Calculated properties

Formula	System	Functional	Remark	E_B(O 1s) − ⟨E_B(O 1s, defect-free film)⟩ [eV]
a-InGaZnO₄ at a low density of 5.24 g/cm³	O atom (of a hydroxyl; neighbours Ga at 1.87 Å (which has 4 O), Zn at 2.01 Å (5 O); H at 0.968 Å; 0.97 Å from the defect) at interstitial H (charge -1; as a hydroxyl; nearest metals Ga at 2.4 Å, Zn at 2.5 Å, Ga at 2.6 Å, Zn at 2.6 Å and Zn at 3.0 Å)	LAK ΔSCF on r2SCAN geometries	a learned potential made the glass; metals trap two of the electrons, and in HSE06 such forms are almost never as stable as charge +1; includes a lasting rearrangement of the glass; without the cell's charged background, about 0.2 eV higher per unit of positive charge	1.10